Na2NHSO3 (Pccn) was studied in r²SCAN+SOC, where its valence spin splitting equals 0.00 meV, its valence spin splitting coefficient α equals 0.00 eV Å, its conduction spin splitting equals 0.00 meV and its conduction spin splitting coefficient α equals 0.00 eV Å. Within r²SCAN+SOC, Sr3ZnAl4O10 (Pca21) is found to have a valence spin splitting of 3 meV and a conduction spin splitting of 0.00 meV. Within r²SCAN+SOC, Fr5HF4 (I4/m) is found to have a valence spin splitting of 0.00 meV, a valence spin splitting coefficient α of 0.00 eV Å, a conduction spin splitting of 0.00 meV and a conduction spin splitting coefficient α of 0.00 eV Å. Within r²SCAN+SOC, β-Na2ThF6 is found to have a valence spin splitting of 6 meV, a valence spin splitting coefficient α of 0.09 eV Å and a conduction spin splitting of 0.00 meV. Within r²SCAN+SOC, C10H14N3O8P (P-1) is found to have a valence spin splitting of 0.00 meV, a valence spin splitting coefficient α of 0.00 eV Å, a conduction spin splitting of 0.00 meV and a conduction spin splitting coefficient α of 0.00 eV Å. Within r²SCAN+SOC, NaSr3SbO6 (R-3c) is found to have a valence spin splitting of 0.00 meV, a valence spin splitting coefficient α of 0.00 eV Å, a conduction spin splitting of 0.00 meV and a conduction spin splitting coefficient α of 0.00 eV Å. Within r²SCAN+SOC, C7H8ClN3O4 (Cc) is found to have a valence spin splitting of 0.00 meV and a conduction spin splitting of 0.00 meV. Li3AcP2 (P-3m1) was studied in r²SCAN+SOC, where its valence spin splitting equals 0.00 meV, its valence spin splitting coefficient α equals 0.00 eV Å, its conduction spin splitting equals 0.00 meV and its conduction spin splitting coefficient α equals 0.00 eV Å. Within r²SCAN+SOC, Ca3PbSe4 (Cmmm) is found to have a valence spin splitting of 0.00 meV, a valence spin splitting coefficient α of 0.00 eV Å, a conduction spin splitting of 0.00 meV and a conduction spin splitting coefficient α of 0.00 eV Å. LiCeBiS4 (Imma) was studied in r²SCAN+SOC, where its valence spin splitting equals 0.00 meV, its valence spin splitting coefficient α equals 0.00 eV Å, its conduction spin splitting equals 0.00 meV and its conduction spin splitting coefficient α equals 0.00 eV Å. BaGa2As2O7 (R32) was studied in r²SCAN+SOC, where its valence spin splitting equals 0.00 meV and its conduction spin splitting equals 8 meV. RbKCdCl4 (I4mm) was studied in r²SCAN+SOC, where its valence spin splitting equals 0.00 meV and its conduction spin splitting equals 0.00 meV.